Computed values

α-cristobalite SiO2(101) with a single-silanol density of 4.9 nm⁻², reaction O-B(NMe2)2* + H2O → O-B(NMe2)(OH)* + HNMe2 (co-reactant's ligand exchange; following O-H* + B(NMe2)3 → O-B(NMe2)2* + HNMe2; the grafted B is bonded to one O of the surface), 1.63 nm² cell
functional: transition-state theory on rev-vdW-DF2//r2SCAN+rVV10
remark: r2SCAN+rVV10 missed its lab check on barriers; a lower path may exist
lg(r/s⁻¹) per vacant site for reaction from the gas phase at 100 °C and 1 Torr: 0.3
lg(r/s⁻¹) per vacant site for reaction from the gas phase at 200 °C and 1 Torr: 0.6
lg(r/s⁻¹) per vacant site for reaction from the gas phase at 300 °C and 1 Torr: 0.8
lg(r/s⁻¹) per vacant site for reaction from the gas phase at 400 °C and 1 Torr: 0.9
common logarithm of the rate coefficient in s⁻¹ for reaction from the adsorbed state at T = 100 °C: 2.0
common logarithm of the rate coefficient in s⁻¹ for reaction from the adsorbed state at T = 200 °C: 4.2

bare wurtzite ZnO(10-10), etch step CF3I(g) → CF3 (on 1 O) + I (on 2 Zn) (CF3I breaking its C-I bond), 1.34 nm² cell
functional: transition-state theory on RPBE//r2SCAN+rVV10
remark: not checked against measurements
log10 of the rate of passage through the TS in s⁻¹ per free site from the gas-phase reactant at 1 Torr and 250 °C: -14.4
log10 of the rate of passage through the TS in s⁻¹ per free site from the gas-phase reactant at 1 Torr and 600 °C: -7.9
common logarithm of the rate coefficient in s⁻¹ for crossing the barrier from the adsorbed state at 25 °C: -17.8
common logarithm of the rate coefficient in s⁻¹ for crossing the barrier from the adsorbed state at 250 °C: -4.8
common logarithm of the rate coefficient in s⁻¹ for crossing the barrier from the adsorbed state at 600 °C: 2.2

otherwise H-covered 3C-SiC(001)-2×1, reaction H(g) + NH2* → NH* + H2(g) (abstraction by a radical) at a surface Si atom, a neighbouring Si bears H, 1.52 nm² cell
functional: transition-state theory on HSE06-D3(BJ)//r2SCAN+rVV10
remark: r2SCAN+rVV10 missed its lab check on barriers
log rate (base 10, s⁻¹ per free site) with the gas at 1 Torr as the initial state, at 1100 °C: 3.4
log rate (base 10, s⁻¹ per free site) with the gas at 1 Torr as the initial state, at 1350 °C: 3.6
log rate (base 10, s⁻¹ per free site) with the gas at 1 Torr as the initial state, at 1600 °C: 3.8

hydroxylated monoclinic HfO2(-111), with 2.3 terminal OH and 2.3 bridging OH per nm², reaction O-H* + SnBr4 → O-SnBr3* + HBr (first ligand exchange), 1.31 nm² cell
functional: transition-state theory on rev-vdW-DF2//r2SCAN+rVV10
remark: r2SCAN+rVV10 missed its lab check on barriers; a lower path may exist; the products lie above the transition state
lg(r/s⁻¹) per vacant site for reaction from the gas phase at 300 °C and 1 Torr: 3.2
lg(r/s⁻¹) per vacant site for reaction from the gas phase at 400 °C and 1 Torr: 2.8
lg(k/s⁻¹) from an intermediate at 100 °C: 0.5
lg(k/s⁻¹) from an intermediate at 200 °C: 3.1
lg(k/s⁻¹) from an intermediate at 300 °C: 4.9
lg(k/s⁻¹) from an intermediate at 400 °C: 6.1

diamond(111) surface, 1 ML H (one per top C atom), etch step (*C)2CH2 + H(g) → (*C)CH3 + *C• (H• breaking the C-C back bond; once the site has reacted with 1 H2), 0.88 nm² cell
functional: transition-state theory on rev-vdW-DF2//r2SCAN+rVV10
remark: r2SCAN+rVV10 missed its lab check on barriers; semilocal DFT tends to lower or remove radicals' barriers
lg(r/s⁻¹) per free surface site at 25 °C, starting from the gas at a pressure of 1 Torr: -8.1
lg(r/s⁻¹) per free surface site at 250 °C, starting from the gas at a pressure of 1 Torr: -2.4
lg(r/s⁻¹) per free surface site at 600 °C, starting from the gas at a pressure of 1 Torr: 0.6
log10 of the unimolecular rate constant in s⁻¹ at 25 °C, adsorbed state to transition state: -3.1

clean (111) surface of Ag, reaction TiCl4 → TiCl3* + Cl* (dissociative adsorption), 1.15 nm² cell
functional: transition-state theory on RPBE//r2SCAN+rVV10
remark: r2SCAN+rVV10 missed its lab check on barriers; a structure isn't fully relaxed
log rate (base 10, s⁻¹ per free site) with the gas at 1 Torr as the initial state, at 100 °C: -17.0
log rate (base 10, s⁻¹ per free site) with the gas at 1 Torr as the initial state, at 200 °C: -13.0
log rate (base 10, s⁻¹ per free site) with the gas at 1 Torr as the initial state, at 300 °C: -10.4
log rate (base 10, s⁻¹ per free site) with the gas at 1 Torr as the initial state, at 400 °C: -8.6

(2×1)-reconstructed Si0.5Ge0.5(100) surface with each dimer atom terminated by one hydrogen atom, etch step (*Ge)2(*SiH)Ge• + COF2(g) → (*Ge)2(*SiH)GeF + COF(g) (the dangling bond taking F from COF2), 1.22 nm² cell
functional: transition-state theory on RPBE//r2SCAN+rVV10
remark: r2SCAN+rVV10 missed its lab check on barriers; one random arrangement of the alloy; semilocal DFT tends to lower or remove radicals' barriers
log10 of the rate of passage through the TS in s⁻¹ per free site from the gas-phase reactant at 1 Torr and 25 °C: -19.9
log10 of the rate of passage through the TS in s⁻¹ per free site from the gas-phase reactant at 1 Torr and 250 °C: -10.2
log10 of the rate of passage through the TS in s⁻¹ per free site from the gas-phase reactant at 1 Torr and 600 °C: -4.8

ZrF4(-111) in the β phase, ligand transfer F* + SiBr4 → Br* + SiFBr3, which hands Br to a top Zr atom (originally bonded to 6 F), 1.80 nm² cell
functional: transition-state theory on ωB97M-V//r2SCAN+rVV10
remark: r2SCAN+rVV10 missed its lab check on barriers
lg(r/s⁻¹) per free surface site at 150 °C, starting from the gas at a pressure of 1 Torr: -6.2
lg(r/s⁻¹) per free surface site at 250 °C, starting from the gas at a pressure of 1 Torr: -5.1
lg(r/s⁻¹) per free surface site at 350 °C, starting from the gas at a pressure of 1 Torr: -4.3
log10 of the unimolecular rate constant in s⁻¹ at 150 °C, adsorbed state to transition state: -0.1
log10 of the unimolecular rate constant in s⁻¹ at 250 °C, adsorbed state to transition state: 2.1
log10 of the unimolecular rate constant in s⁻¹ at 350 °C, adsorbed state to transition state: 3.6

chlorine-covered germanium (110) surface, reaction PH3(g) + Cl* → PH2* + HCl(g) (exchange with a surface group; the two bonds swap partners) at a surface Ge atom, 1.36 nm² cell
functional: transition-state theory on rev-vdW-DF2//r2SCAN+rVV10
remark: not checked against measurements; includes the strain of a crowded layer
log rate (base 10, s⁻¹ per free site) with the gas at 1 Torr as the initial state, at 300 °C: -14.1
log rate (base 10, s⁻¹ per free site) with the gas at 1 Torr as the initial state, at 400 °C: -11.8
log rate (base 10, s⁻¹ per free site) with the gas at 1 Torr as the initial state, at 500 °C: -10.0
log10 of the rate coefficient in s⁻¹ for crossing the barrier out of the adsorbed state at 300 °C: -7.9
log10 of the rate coefficient in s⁻¹ for crossing the barrier out of the adsorbed state at 400 °C: -5.3
log10 of the rate coefficient in s⁻¹ for crossing the barrier out of the adsorbed state at 500 °C: -3.4

hydroxylated α-phase Al2O3(0001) at 15.3 bridging OH per nm², reaction O-GaMe2* + H2O → O-GaMe(OH)* + CH4 (co-reactant's ligand exchange; following O-H* + GaMe3 → O-GaMe2* + CH4; the grafted Ga is bonded to one O and one OH of the surface), 1.37 nm² cell
functional: transition-state theory on RPBE//r2SCAN+rVV10
remark: r2SCAN+rVV10 missed its lab check on barriers
lg(r/s⁻¹) per vacant site for reaction from the gas phase at 100 °C and 1 Torr: -8.9
lg(r/s⁻¹) per vacant site for reaction from the gas phase at 200 °C and 1 Torr: -6.6
lg(r/s⁻¹) per vacant site for reaction from the gas phase at 300 °C and 1 Torr: -5.0
lg(r/s⁻¹) per vacant site for reaction from the gas phase at 400 °C and 1 Torr: -3.9
common logarithm of the rate coefficient in s⁻¹ for reaction from the adsorbed state at T = 100 °C: -0.2
common logarithm of the rate coefficient in s⁻¹ for reaction from the adsorbed state at T = 200 °C: 2.7

clean RuAl(110), etch step CH3F(g) → CH (on 2 Al and 2 Ru) + F (on 1 Al) + 2 H (each on 1 Al and 2 Ru) (CH3F breaking its C-F bond), 1.00 nm² cell
functional: transition-state theory on rev-vdW-DF2//r2SCAN+rVV10
remark: not checked against measurements; its electronic state is in doubt; other bonds change too; r2SCAN+rVV10's magnetism here may be an artefact; the saddle may be that of another motion
lg(r/s⁻¹) per free surface site at 25 °C, starting from the gas at a pressure of 1 Torr: 0.2
lg(r/s⁻¹) per free surface site at 250 °C, starting from the gas at a pressure of 1 Torr: 1.3
lg(r/s⁻¹) per free surface site at 600 °C, starting from the gas at a pressure of 1 Torr: 2.2
log10 of the unimolecular rate constant in s⁻¹ at 25 °C, adsorbed state to transition state: 6.3
log10 of the unimolecular rate constant in s⁻¹ at 250 °C, adsorbed state to transition state: 8.9
log10 of the unimolecular rate constant in s⁻¹ at 600 °C, adsorbed state to transition state: 10.4

NH2/NH-terminated β-Si3N4(0001) (6.0 and 6.0 nm⁻², respectively), reaction N-H* + BF3 → N-BF2* + HF (first ligand exchange), 1.50 nm² cell
functional: transition-state theory on HSE06-D3(BJ)//r2SCAN+rVV10
remark: r2SCAN+rVV10 missed its lab check on barriers; a lower path may exist
lg(r/s⁻¹) per vacant site for reaction from the gas phase at 400 °C and 1 Torr: -1.2
common logarithm of the rate coefficient in s⁻¹ for reaction from the adsorbed state at T = 100 °C: -9.5
common logarithm of the rate coefficient in s⁻¹ for reaction from the adsorbed state at T = 200 °C: -4.8
common logarithm of the rate coefficient in s⁻¹ for reaction from the adsorbed state at T = 300 °C: -1.8
common logarithm of the rate coefficient in s⁻¹ for reaction from the adsorbed state at T = 400 °C: 0.4

F-covered monoclinic ZrO2(-111), 18.0 F atoms/nm², ligand transfer F* + AlCl(CH3)2 → CH3* + AlFCl(CH3), which hands CH3 to a top Zr atom (originally bonded to 5 F and 3 O; already with 2 CH3 in place of as many F), 1.33 nm² cell
functional: transition-state theory on rev-vdW-DF2//r2SCAN+rVV10
remark: r2SCAN+rVV10 missed its lab check on barriers; a higher saddle may lie on the way; a surface atom is also pulled from its site; the barrier may be largely the molecule's release from another site; the products lie above the transition state; the starting surface has a lower form; the surface is metastable, as it has a lower form
lg(r/s⁻¹) per free surface site at 150 °C, starting from the gas at a pressure of 1 Torr: -4.4
lg(r/s⁻¹) per free surface site at 250 °C, starting from the gas at a pressure of 1 Torr: -3.7
lg(r/s⁻¹) per free surface site at 350 °C, starting from the gas at a pressure of 1 Torr: -3.2
log10 of the unimolecular rate constant in s⁻¹ at 150 °C, adsorbed state to transition state: -4.0
log10 of the unimolecular rate constant in s⁻¹ at 250 °C, adsorbed state to transition state: -0.9
log10 of the unimolecular rate constant in s⁻¹ at 350 °C, adsorbed state to transition state: 1.2

GaAs(111)B-2×2 free of foreign adsorbates, reaction H2S(g) → SH* + H* (dissociative adsorption) at two atoms of one trimer (bare As and bare As), 1.66 nm² cell
functional: transition-state theory on HSE06-D3(BJ)//r2SCAN+rVV10
remark: r2SCAN+rVV10 missed its lab check on barriers
log rate (base 10, s⁻¹ per free site) with the gas at 1 Torr as the initial state, at 400 °C: -8.6
log rate (base 10, s⁻¹ per free site) with the gas at 1 Torr as the initial state, at 550 °C: -6.4
log rate (base 10, s⁻¹ per free site) with the gas at 1 Torr as the initial state, at 700 °C: -4.9
log10 of the rate coefficient in s⁻¹ for crossing the barrier out of the adsorbed state at 400 °C: -2.3
log10 of the rate coefficient in s⁻¹ for crossing the barrier out of the adsorbed state at 550 °C: 0.1
log10 of the rate coefficient in s⁻¹ for crossing the barrier out of the adsorbed state at 700 °C: 1.8

clean (100) surface of Cu, reaction H2 → H* + H* (dissociative adsorption), 1.01 nm² cell
functional: transition-state theory on rev-vdW-DF2//r2SCAN+rVV10
remark: r2SCAN+rVV10 missed its lab check on barriers
log rate (base 10, s⁻¹ per free site) with the gas at 1 Torr as the initial state, at 100 °C: -1.2
log rate (base 10, s⁻¹ per free site) with the gas at 1 Torr as the initial state, at 200 °C: -0.1
log rate (base 10, s⁻¹ per free site) with the gas at 1 Torr as the initial state, at 300 °C: 0.7
log rate (base 10, s⁻¹ per free site) with the gas at 1 Torr as the initial state, at 400 °C: 1.2

clean AlN(10-10) surface, etch step SF6(g) → 3 F (each on 1 Al) + SF3 (on 1 N) (SF6 breaking its S-F bond), 0.93 nm² cell
functional: transition-state theory on RPBE//r2SCAN+rVV10
remark: not checked against measurements; a spin crossing wasn't calculated
log10 of the rate of passage through the TS in s⁻¹ per free site from the gas-phase reactant at 1 Torr and 25 °C: -2.3
log10 of the rate of passage through the TS in s⁻¹ per free site from the gas-phase reactant at 1 Torr and 250 °C: 0.1
log10 of the rate of passage through the TS in s⁻¹ per free site from the gas-phase reactant at 1 Torr and 600 °C: 1.7

stepped Si(001)-(2×1) with nonrebonded SB steps, H-terminated except at the reaction site, reaction Si3H8(g) → SiH(SiH3)2* + H* (dissociative adsorption) at two neighbouring atoms of a step's edge (bare Si and bare Si), 4.73 nm² cell
functional: transition-state theory on HSE06-D3(BJ)//r2SCAN+rVV10
remark: r2SCAN+rVV10 missed its lab check on barriers; a spin crossing wasn't calculated; its electronic state is in doubt
log rate (base 10, s⁻¹ per free site) with the gas at 1 Torr as the initial state, at 400 °C: 3.1
log rate (base 10, s⁻¹ per free site) with the gas at 1 Torr as the initial state, at 600 °C: 2.9
log rate (base 10, s⁻¹ per free site) with the gas at 1 Torr as the initial state, at 800 °C: 2.9
log rate (base 10, s⁻¹ per free site) with the gas at 1 Torr as the initial state, at 1000 °C: 2.8
log10 of the rate coefficient in s⁻¹ for crossing the barrier out of the adsorbed state at 400 °C: 9.5
log10 of the rate coefficient in s⁻¹ for crossing the barrier out of the adsorbed state at 600 °C: 10.3

CuCl (110) surface, ligand transfer Cl* + SiI(CH3)3 → I* + SiCl(CH3)3, which hands I to a top Cu atom (originally bonded to 3 Cl), 1.60 nm² cell
functional: transition-state theory on rev-vdW-DF2//r2SCAN+rVV10
remark: r2SCAN+rVV10 missed its lab check on barriers; the whole slab distorted, so it may not be the real surface
lg(r/s⁻¹) per free surface site at 150 °C, starting from the gas at a pressure of 1 Torr: -5.3
lg(r/s⁻¹) per free surface site at 250 °C, starting from the gas at a pressure of 1 Torr: -4.2
lg(r/s⁻¹) per free surface site at 350 °C, starting from the gas at a pressure of 1 Torr: -3.5
log10 of the unimolecular rate constant in s⁻¹ at 150 °C, adsorbed state to transition state: 0.0
log10 of the unimolecular rate constant in s⁻¹ at 250 °C, adsorbed state to transition state: 2.3
log10 of the unimolecular rate constant in s⁻¹ at 350 °C, adsorbed state to transition state: 3.9

clean InP(111)A-2×2, reaction H2O(g) → OH* + H* (dissociative adsorption; OH goes to the In atom and H to the P atom) at two bonded surface atoms (bare In and bare P), 1.80 nm² cell
functional: transition-state theory on rev-vdW-DF2//r2SCAN+rVV10
remark: r2SCAN+rVV10 missed its lab check on barriers
log rate (base 10, s⁻¹ per free site) with the gas at 1 Torr as the initial state, at 400 °C: -1.5
log rate (base 10, s⁻¹ per free site) with the gas at 1 Torr as the initial state, at 550 °C: -0.7
log rate (base 10, s⁻¹ per free site) with the gas at 1 Torr as the initial state, at 700 °C: -0.1
log10 of the rate coefficient in s⁻¹ for crossing the barrier out of the adsorbed state at 400 °C: 5.3
log10 of the rate coefficient in s⁻¹ for crossing the barrier out of the adsorbed state at 550 °C: 6.6
log10 of the rate coefficient in s⁻¹ for crossing the barrier out of the adsorbed state at 700 °C: 7.5

otherwise H-covered Ge(001)-2×1, reaction Si3H8(g) → Si2H5* + SiH3* (dissociative adsorption; Si2H5 goes to the Ge atom and SiH3 to the Sn atom) at the two atoms of one dimer (bare Ge and bare Sn), 2.56 nm² cell
functional: transition-state theory on RPBE//r2SCAN+rVV10
remark: r2SCAN+rVV10 missed its lab check on barriers; one fragment hasn't reached its own site
log rate (base 10, s⁻¹ per free site) with the gas at 1 Torr as the initial state, at 300 °C: -8.8
log rate (base 10, s⁻¹ per free site) with the gas at 1 Torr as the initial state, at 400 °C: -7.5
log rate (base 10, s⁻¹ per free site) with the gas at 1 Torr as the initial state, at 500 °C: -6.5

H-covered GaN(000-1), reaction AlCH3(g) + H* → AlH(CH3)* (insertion in a surface bond) at a surface N atom, H on three top atoms in four, 1.05 nm² cell
functional: transition-state theory on RPBE//r2SCAN+rVV10
remark: not checked against measurements
log rate (base 10, s⁻¹ per free site) with the gas at 1 Torr as the initial state, at 900 °C: 3.2
log rate (base 10, s⁻¹ per free site) with the gas at 1 Torr as the initial state, at 1100 °C: 3.2
log10 of the rate coefficient in s⁻¹ for crossing the barrier out of the adsorbed state at 700 °C: 10.0
log10 of the rate coefficient in s⁻¹ for crossing the barrier out of the adsorbed state at 900 °C: 10.6
log10 of the rate coefficient in s⁻¹ for crossing the barrier out of the adsorbed state at 1100 °C: 11.1

clean Ge(001) 2×1, reaction AsH3(g) → AsH2* + H* (dissociative adsorption; AsH2 goes to the Ge atom and H to the P atom) at the two atoms of one dimer (bare Ge and bare P), 2.56 nm² cell
functional: transition-state theory on r2SCAN+rVV10
remark: this method missed its lab check on barriers
log rate (base 10, s⁻¹ per free site) with the gas at 1 Torr as the initial state, at 300 °C: 2.1
log rate (base 10, s⁻¹ per free site) with the gas at 1 Torr as the initial state, at 400 °C: 2.1
log rate (base 10, s⁻¹ per free site) with the gas at 1 Torr as the initial state, at 500 °C: 2.2